Computed values

Zr3Au2Zn4 (C2/m) by DFT-r2SCAN → Fermi-level DOS including spin-orbit effects 0.59 per eV per atom
Hf2RhGe2 (P4/mbm) by DFT-r2SCAN → Hf 5d orbital occupancy per atom 3.1, occupied Hf 5d band centre relative to EF -2.79 eV, Rh 4d orbital occupancy per atom 8.3, occupied Rh 4d band centre relative to EF -3.11 eV, Ge 4s orbital occupancy per atom 1.2, occupied Ge 4s band centre relative to EF -9.98 eV
Sc4GaBiO (Cmcm) by DFT-r2SCAN → resistivity–mean free path product along the worst axis 33.6 ×10⁻¹⁶ Ω m², transport spin polarization 26 %
dicalcium diphosphate (C2/m) by r²SCAN shifted to the HSE06 gap → refractive index n for 589 nm light polarised at 17° to the c axis 1.60, refractive index at 589 nm in a direction 27° from the a axis 1.62, refractive index for 589 nm light polarised parallel to the b-axis 1.63 [experimental value: Ca2P2O7 (β, P41): refractive index = 1.63 (at 589 nm, in the basal plane)]
LiCeAgSe3 (P2_1/m) by DFT-r2SCAN → formation energy -1.29 eV per atom
BaSrYBiO6 (P222) by DFT-r2SCAN → mh* along a 2.6 m₀, hole effective mass along the b axis 2.8 m₀, hole effective mass along the c axis 5.7 m₀
Y3FeTe (P21/m) by r²SCAN+rVV10 → modulus of the Fe atomic spin moment with SO coupling 2.56 Bohr magnetons
KBeInF4 (P21/m) by r²SCAN+rVV10 → F 2p orbital occupancy per atom 5.6, fluorine 2p band centre (filled states only, valence band top at zero) -5.85 eV
CrVO4-type titanium(III) orthophosphate by r²SCAN+U → magnetic ordering temperature in the mean-field approximation 105 K, Curie–Weiss temperature -105 K, magnon bandwidth 55 meV, maximum magnon propagation speed 26 km s⁻¹
Ca2CoRh2Ir2B4 (Fmmm) by DFT-r2SCAN → interband ε2 at 0.5 eV 15, interband ε2 at 0.75 eV 14, interband ε2 at 1 eV 20, interband ε2 at 1.25 eV 21, interband ε2 at 1.5 eV 22, interband ε2 at 2 eV 19
Sc4PdCu2Al (R-3m) by DFT-r2SCAN → resistivity–mean free path product along the worst axis 17.7 ×10⁻¹⁶ Ω m²
Fe-Cl boracite (R3c) by r²SCAN+U → B0 146 GPa